Y$_6$CTe$_5$ (C2/m) by r2SCAN+rVV10 -> 450 nm reflectance 28 %, 550 nm reflectance 21 %, 633 nm reflectance 20 %, 650 nm reflectance 21 %
BiZn$_2$IrO$_8$ (bismuth zinc iridium oxide) (Cmmm) by r²SCAN -> 450 nm reflectance 34 %, 550 nm reflectance 35 %, 633 nm reflectance 33 %, 650 nm reflectance 33 %
Ti$_2$Co$_4$Al$_3$ intermetallic (P-3m1) by r²SCAN -> 450 nm reflectance 56 %, 550 nm reflectance 54 %, 633 nm reflectance 48 %, 650 nm reflectance 47 %
ordered Ca$_3$Ga$_{0.5}$Al$_{0.5}$ (I4/mmm) by r²SCAN -> 450 nm reflectance 43 %, 550 nm reflectance 65 %, 633 nm reflectance 73 %, 650 nm reflectance 74 %
YZn$_2$Ga intermetallic (Amm2) by r²SCAN -> 450 nm reflectance 58 %, 550 nm reflectance 57 %, 633 nm reflectance 56 %, 650 nm reflectance 56 %
Zr3Ru2Zn (P4/mmm) by r²SCAN -> 450 nm reflectance 49 %, 550 nm reflectance 55 %, 633 nm reflectance 58 %, 650 nm reflectance 58 %
Cu$_{15}$Zn$_4$Si (copper zinc silicide) (P4/mmm) by r²SCAN -> 450 nm reflectance 49 %, 550 nm reflectance 68 %, 633 nm reflectance 83 %, 650 nm reflectance 86 %
TaMoCo$_4$ intermetallic (F-43m) by r²SCAN -> 450 nm reflectance 58 %, 550 nm reflectance 58 %, 633 nm reflectance 59 %, 650 nm reflectance 59 %
Hf$_2$Ru$_3$Ga$_2$ intermetallic (C2/m) by r²SCAN -> 450 nm reflectance 48 %, 550 nm reflectance 49 %, 633 nm reflectance 48 %, 650 nm reflectance 48 %
RbSe3SnSr (Cmcm) by r2SCAN+rVV10 -> 450 nm reflectance 16 %, 550 nm reflectance 14 %, 633 nm reflectance 14 %, 650 nm reflectance 14 %
YCu$_2$In$_3$ intermetallic (P6/mmm) by r²SCAN -> 450 nm reflectance 58 %, 550 nm reflectance 62 %, 633 nm reflectance 65 %, 650 nm reflectance 65 %
UTaB$_4$ (uranium tantalum boride) (P6/mmm) by r²SCAN -> 450 nm reflectance 54 %, 550 nm reflectance 55 %, 633 nm reflectance 58 %, 650 nm reflectance 58 %
Ag$_4$F$_3$ (silver fluoride) (Amm2) by r²SCAN -> 450 nm reflectance 19 %, 550 nm reflectance 17 %, 633 nm reflectance 30 %, 650 nm reflectance 31 %
Y$_6$C$_2$AsSe$_3$ (C2/m) by r²SCAN -> 450 nm reflectance 29 %, 550 nm reflectance 31 %, 633 nm reflectance 31 %, 650 nm reflectance 31 %
Y$_2$IrCu$_3$Ga$_4$ intermetallic (P-4m2) by r²SCAN -> 450 nm reflectance 48 %, 550 nm reflectance 57 %, 633 nm reflectance 62 %, 650 nm reflectance 64 %
Y3Al (P63/mmc) by r²SCAN -> 450 nm reflectance 47 %, 550 nm reflectance 50 %, 633 nm reflectance 52 %, 650 nm reflectance 53 %